With DFT (r2SCAN), we obtain for NaO2F2 in C2/m a N(E) within ~0.2 eV of EF of 0.421 states/eV per atom.